Relaxed structures from a DFT study of Hf on In's site near the interface of amorphous HfO2 on amorphous In2O3

They can include metastable forms and reference structures, such as a clean host or a free molecule. Learned potentials proposed many of the starting structures, and made any amorphous part.

A periodic cell (Hf81In103O316, charge +1), relaxed in HSE06:
500
Lattice="11 11 0 -11 11 0 0 0 26.2338" pbc="T T T"
O -0.131 9.497 0.024
O -0.127 20.496 0.032
Hf -3.282 8.116 0.249
Hf 7.715 8.115 0.247
O -1.48 7.167 0.302
O 5.779 9.448 0.302
O -5.215 9.454 0.306
O -1.482 18.166 0.301
O -0.007 4.54 0.404
Hf -5.435 5.508 0.352
O -0.008 15.54 0.406
Hf -5.418 16.501 0.364
O 3.879 6.444 0.523
O 3.865 17.453 0.535
In 1.795 5.669 0.562
In -1.175 11.232 0.643
In 9.83 11.233 0.636
O -9.952 11.851 0.576
O 1.037 11.856 0.574
In 1.784 16.677 0.59
O 7.734 11.847 0.742
O -3.267 11.852 0.746
O 2.715 3.669 0.996
O 2.711 14.67 1.001
O -8.265 9.709 1.109
O 2.721 9.711 1.097
In 0.762 2.899 1.423
In -6.782 8.309 1.376
In 4.198 8.307 1.357
In -5.269 11.345 1.41
In 5.727 11.342 1.404
In 0.755 13.9 1.426
O -4.476 7.109 1.628
O 6.541 7.104 1.637
O -7.213 12.284 1.615
O 3.782 12.282 1.61
O -2.358 9.334 1.701
O 8.643 9.33 1.701
O -1.092 1.96 1.914
In -0.268 8.319 1.905
O -1.101 12.96 1.925
In -0.28 19.323 1.912
In 7.945 13.837 2.04
O 1.506 7.213 2.059
In -3.056 13.856 2.05
O -5.419 15.608 2.138
O 5.577 15.614 2.125
O 1.498 18.229 2.08
In -8.889 11.163 2.46
In 2.101 11.166 2.451
O -4.88 13.022 2.639
O 6.116 13.021 2.633
In -6.795 14.076 2.708
In 4.203 14.08 2.699
O 1.002 4.735 2.903
O 1.004 15.749 2.904
O -2.7 15.71 3.016
O -2.72 4.672 3.066
O 0.224 10.146 3.075
O 0.218 21.161 3.083
O 1.359 1.953 3.298
O 4.193 7.598 3.342
O -5.351 10.227 3.277
O 5.655 10.219 3.26
O 1.351 12.957 3.301
In -4.429 5.92 3.438
O -6.798 7.599 3.361
In -3.514 9.233 3.374
In 7.483 9.21 3.368
In -4.411 16.908 3.446
In -0.832 5.329 3.621
In -0.832 16.336 3.639
O -0.937 7.427 3.745
In 2.361 6.455 3.776
In 2.364 17.461 3.789
O -0.95 18.44 3.756
In -0.703 1.445 3.942
In -0.715 12.47 3.955
O -2.747 13.034 4.124
O 8.26 12.983 4.1
O 3.49 4.524 4.17
O 3.491 15.533 4.167
O -3.79 7.576 4.462
O 7.19 7.569 4.487
O -8.328 10.579 4.526
O 2.674 10.579 4.506
In -4.655 11.985 4.582
In 6.344 11.965 4.568
O 4.358 13.043 4.646
In 1.582 3.611 4.658
O -6.639 13.032 4.662
In 1.587 14.619 4.658
O -0.564 3.421 4.8
In 4.218 9.077 4.831
O -0.555 14.441 4.805
In -6.782 9.08 4.854
In 0.796 9.598 5.041
O 7.891 10.429 4.979
O -3.112 10.465 4.977
In 0.793 20.583 5.04
O 2.236 8.048 5.281
O 2.237 19.049 5.294
O -4.59 5.035 5.408
O -4.582 16.019 5.421
In -2.711 3.596 5.472
O 1.278 5.589 5.562
In -2.024 7.51 5.64
In -2.693 14.587 5.554
O 1.287 16.593 5.573
In -2.038 18.521 5.648
O -0.28 0.465 5.702
O -1.771 5.483 5.667
O -0.297 11.468 5.697
O -1.768 16.495 5.695
In -6.209 14.745 5.815
In 4.795 14.754 5.805
O 5.101 10.726 6.141
In -7.797 11.894 6.146
In 3.214 11.899 6.114
O -5.918 10.726 6.195
O -4.31 13.405 6.239
O 6.699 13.415 6.204
O 1.826 2.544 6.422
O 1.828 13.549 6.425
O -0.637 8.897 6.461
O -0.639 19.888 6.466
O -6.364 7.951 6.627
O 4.653 7.952 6.602
In -2.006 10.545 6.685
In 9.018 10.553 6.669
In -0.24 4.924 6.988
In 2.603 6.733 6.97
In -0.218 15.933 7.011
In 2.619 17.736 6.992
In -4.979 6.363 7.142
In 6.009 6.357 7.134
O 4.168 5.243 7.21
O -3.397 7.854 7.176
O 7.585 7.864 7.213
O 4.186 16.234 7.225
O 4.224 13.371 7.448
O -1.352 14.113 7.442
In 0.34 1.588 7.54
O -1.329 3.108 7.476
In 0.345 12.577 7.532
O -6.789 13.387 7.473
O -9.104 10.924 7.641
O 1.899 10.907 7.582
In 5.751 9.35 7.825
In 6.017 12.386 7.843
In -5.297 9.362 7.884
In -5.009 12.372 7.87
O 1.548 5.005 8.137
O -3.599 10.767 8.095
O 7.427 10.776 8.07
O 1.581 16.014 8.142
O -0.941 6.418 8.299
O -0.888 17.42 8.327
O -0.865 11.098 8.397
O 10.15 11.083 8.404
O 1.669 7.681 8.544
In 2.977 14.61 8.543
In 2.966 3.632 8.559
O -3.732 5.145 8.62
In 0.384 9.284 8.576
O -3.715 16.184 8.612
O 1.688 18.686 8.569
In 0.409 20.282 8.599
O 4.738 10.948 8.944
O -6.305 10.986 9.021
In -2.731 7.167 9.078
O -5.051 7.684 9.098
O 5.855 7.677 9.115
In -2.674 18.139 9.062
O 1.504 2.191 9.371
In -2.284 3.514 9.358
O 1.539 13.151 9.364
In -2.271 14.478 9.351
In 2.698 11.333 9.548
In -8.341 11.377 9.629
O -4.394 13.4 9.589
O 6.634 13.351 9.593
In 0.668 6.073 9.683
O -1.422 8.861 9.696
In 0.726 17.044 9.735
O -1.423 19.836 9.695
In -2.372 10.795 10.02
In 8.652 10.786 9.98
O -0.527 15.33 9.997
O 4.057 4.303 10.15
O -0.57 4.399 10.08
O 4.044 15.157 10.193
In 6.029 15.447 10.175
In -4.951 15.464 10.158
O 1.424 9.95 10.379
O -9.618 9.98 10.447
O -1.673 1.797 10.63
O -1.7 12.794 10.612
O 6.659 9.875 10.734
In 5.654 11.726 10.79
O -4.363 10.028 10.854
In -5.431 11.854 10.855
In 0.355 2.883 11.098
In -5.34 7.989 11.145
Hf 5.738 7.982 11.127
In 0.418 13.899 11.117
O -3.066 7.3 11.166
O -3.151 18.325 11.16
O -3.192 4.227 11.319
O 3.716 7.539 11.284
O 3.696 11.997 11.282
O -7.396 12.218 11.332
O -3.187 15.253 11.304
O 3.565 18.424 11.262
O 0.505 7.171 11.423
O 0.448 18.175 11.439
O 1.702 4.76 11.549
O 1.665 15.801 11.525
O -5.269 5.888 11.702
O 5.76 5.969 11.672
In -1.297 8.267 11.804
In 2.011 8.624 11.838
In -1.321 19.261 11.808
In 1.992 19.589 11.865
In 3.672 5.44 11.96
O 9.009 10.263 12.05
In 3.655 16.414 11.961
O -2.008 10.26 12.093
O 6.765 12.092 12.443
In -2.687 13.566 12.414
In 8.265 13.556 12.432
O -4.277 12.222 12.485
O 0.959 1.587 12.708
In -3.342 5.866 12.713
In -3.299 16.818 12.738
O 1.147 12.769 12.767
O -0.754 3.675 12.888
In 0.22 5.506 12.904
In 3.202 13.103 12.944
O -0.776 14.687 12.852
In 0.238 16.525 12.983
O 5.813 8.702 13.103
In -3.909 10.267 13.148
In -7.956 13.291 13.065
O -6.509 14.737 13.087
O 4.416 14.703 13.117
O -5.198 8.656 13.16
O 0.188 8.999 13.303
In 7.223 10.236 13.303
In 10.508 11.02 13.269
O 0.171 20.071 13.292
O -1.495 6.766 13.372
O -1.514 17.776 13.35
O -7.901 9.105 13.539
O 3.102 9.089 13.527
In -0.832 10.75 13.732
O -1.707 12.589 14.013
O 9.267 12.551 14.001
O 3.942 6.116 14.105
O 1.656 3.866 14.205
O 7.159 14.413 14.156
O -3.762 14.471 14.169
O 3.985 17.101 14.17
O 1.47 15.133 14.301
Hf 0.177 13.662 14.537
O -4.296 17.003 14.531
Hf 0.123 2.655 14.598
O -4.252 5.958 14.569
O -7.327 12.041 14.591
O 3.692 11.969 14.592
O 0.765 6.356 14.742
Hf -6.5 8.121 14.713
Hf 4.491 8.097 14.702
O -2.213 9.315 14.662
O 8.712 9.287 14.692
O 0.797 17.57 14.73
In 2.231 10.43 14.801
In -8.736 10.476 14.819
Hf -5.56 15.296 14.797
Hf 5.385 15.316 14.805
O 0.511 0.571 15.103
Hf -0.539 7.933 15.149
O -4.085 11.328 15.127
O 0.52 11.543 15.125
Hf -0.539 19.088 15.136
O 6.897 11.355 15.162
Hf 2.454 5.481 15.505
Hf 2.415 16.554 15.526
Hf -3.026 13.205 15.619
Hf 7.935 13.204 15.616
O -1.33 3.614 15.657
O 1.192 8.815 15.703
O -1.298 14.597 15.66
O 1.202 19.922 15.739
O -4.8 8.406 15.782
O 6.151 8.403 15.781
O 3.63 3.863 15.92
O 3.577 14.888 15.92
O 3.83 9.745 16.075
O -7.112 9.786 16.05
Hf -6.056 11.634 16.191
Hf 4.923 11.619 16.212
O -5.071 13.604 16.245
O -1.778 17.523 16.235
O -1.792 6.494 16.258
O 3.337 7.186 16.292
O 5.889 13.598 16.271
O 3.336 18.244 16.325
Hf -3.864 6.814 16.44
Hf -3.84 17.843 16.42
Hf -2.933 10.039 16.498
Hf 8.091 10.081 16.507
O 0.905 2.461 16.6
O -1.832 11.78 16.564
O 9.152 11.831 16.591
O 0.944 13.447 16.562
O -5.305 5.347 16.7
O -5.266 16.351 16.675
O -0.996 9.248 16.884
O -0.964 20.352 16.911
Hf -1.62 4.716 17.296
Hf -1.596 15.737 17.265
Hf 0.101 0.791 17.401
O 1.773 5.058 17.359
Hf 2.28 8.537 17.366
Hf 0.118 11.814 17.405
O 1.744 16.085 17.377
Hf 2.259 19.556 17.396
O -2.976 3.22 17.477
O -4.739 10.717 17.475
O 6.248 10.703 17.479
O -2.951 14.23 17.472
Hf 2.589 3.129 17.65
O -7.327 12.173 17.621
O 3.654 12.165 17.629
Hf 2.574 14.157 17.636
O 7.804 8.371 17.739
O -3.22 8.351 17.76
O -9.486 10.438 17.907
O 1.49 10.416 17.878
Hf -4.743 14.994 17.996
Hf 6.232 14.982 18.006
O 0.676 7.478 18.113
O 0.662 18.504 18.128
O -3.361 5.602 18.248
O -3.348 16.621 18.233
O -6.581 14.445 18.557
O 4.398 14.434 18.562
O -0.377 4.449 18.771
Hf -1.067 8.599 18.828
O -2.506 10.351 18.808
O 8.486 10.364 18.824
O -0.387 15.455 18.772
Hf -1.073 19.619 18.836
O 1.516 1.695 18.946
O 1.499 12.694 18.938
O -0.901 1.548 19.045
O -0.915 12.558 19.036
Hf -4.426 9.667 19.127
Hf 6.572 9.667 19.13
O -7.813 9.065 19.193
O 3.178 9.061 19.175
Hf 1.216 5.828 19.352
O -5.172 7.844 19.402
O 5.836 7.84 19.381
Hf -8.066 11.166 19.384
Hf 2.921 11.159 19.377
Hf 1.204 16.834 19.366
O 2.148 3.904 19.63
O 3.138 6.305 19.563
O 2.132 14.906 19.634
O 3.127 17.306 19.574
O -1.971 7.196 19.911
O -6.02 10.724 19.921
O 4.969 10.711 19.924
O -1.971 18.211 19.913
Hf 0.253 2.929 20.133
Hf 0.239 13.936 20.133
O -4.852 15.458 20.079
O 6.127 15.456 20.087
Hf -3.869 6.392 20.23
Hf -3.859 17.393 20.222
O -0.498 9.897 20.253
O -0.501 20.901 20.266
Hf -2.041 11.573 20.43
Hf 8.957 11.582 20.44
Hf -6.985 7.688 20.52
Hf 4.021 7.692 20.508
Hf -6.89 14.657 20.529
Hf 4.093 14.651 20.532
O 0.47 7.424 20.619
O -3.776 12.782 20.617
O 7.218 12.784 20.621
O 0.473 18.429 20.636
O -7.323 12.695 20.795
O 3.666 12.687 20.792
O -3.793 10.223 21.057
O 7.198 10.226 21.064
O 0.29 4.899 21.169
O -9.066 10.742 21.219
O 1.926 10.741 21.213
O 0.282 15.903 21.175
O -1.387 2.449 21.346
O -2.573 5.118 21.291
O -1.395 13.45 21.346
O -2.567 16.124 21.292
O -5.538 6.65 21.51
O 5.469 6.657 21.497
Hf -5.352 11.761 21.549
Hf 5.641 11.756 21.548
Hf 0.839 9.085 21.734
Hf 0.844 20.09 21.747
Hf -1.1 6.516 21.841
Hf -3.553 14.483 21.843
Hf 7.435 14.483 21.849
Hf -1.102 17.524 21.85
O 1.113 2.462 21.989
O 3.209 4.7 21.978
O -3.205 7.559 22.026
O 2.766 8.073 22.035
O 1.104 13.461 21.988
O 3.202 15.701 21.981
O -3.202 18.564 22.028
O -5.613 13.84 22.146
O 5.375 13.835 22.15
O 2.766 19.073 22.051
O -1.666 11.094 22.381
O 9.33 11.098 22.388
O -0.995 8.496 22.645
O -6.731 10.928 22.744
O 4.263 10.925 22.744
O -0.993 19.503 22.655
Hf -8.504 12.067 22.816
Hf 2.49 12.067 22.813
Hf -2.954 9.537 22.896
Hf 8.046 9.539 22.9
Hf 1.331 4.436 23
Hf 1.325 15.437 23.007
O -4.556 4.784 23.195
O 0.685 6.454 23.158
O -4.552 15.788 23.19
O 0.681 17.454 23.171
Hf -0.755 1.761 23.285
Hf -0.76 12.76 23.286
Hf -4.56 6.809 23.387
Hf 6.438 6.811 23.381
O -4.21 11.306 23.525
O 6.785 11.309 23.526
O -2.781 13.759 23.518
O 8.221 13.76 23.518
O -4.855 8.838 23.635
O 6.145 8.84 23.636
Hf -6.567 15.396 23.632
Hf 4.427 15.394 23.633
O 1.13 9.02 23.832
O -10.161 11.581 23.823
O 0.837 11.582 23.826
O -7.982 13.813 23.823
O 3.008 13.812 23.822
O 1.134 20.019 23.845
O -1.722 6.237 23.927
O 4.526 6.442 23.946
O -1.726 17.241 23.93
O -0.222 3.626 23.991
Hf 2.593 7.304 24.004
O -0.229 14.625 23.995
O 4.532 17.437 23.971
Hf 2.594 18.3 24.019
O 2.497 5.213 24.495
O 2.497 16.211 24.496
Hf -5.981 10.297 24.553
Hf 5.016 10.297 24.553
Hf -0.541 7.853 24.701
Hf -0.54 18.855 24.708
O -2.435 8.975 24.807
O 8.567 8.981 24.812
O -7.507 8.923 24.929
O 3.487 8.923 24.922
O -7.846 11.447 24.879
O 3.152 11.448 24.877
O -1.627 12.097 25.024
O 9.375 12.099 25.022
Hf -3.55 12.744 25.11
Hf 7.449 12.741 25.107
In -1.57 4.678 25.307
In -1.572 15.684 25.313
O -4.127 6.56 25.409
O -4.134 17.564 25.406
Hf -9.242 10.135 25.541
Hf 1.749 10.138 25.529
O -6.005 14.895 25.524
O 4.989 14.89 25.524
O 1.247 7.311 25.596
O -5.5 12.113 25.601
O 5.499 12.112 25.601
O 1.247 18.31 25.608
In -7.427 13.249 25.89
In 3.565 13.249 25.89
O -3.118 3.554 26.193
O -3.123 14.56 26.194
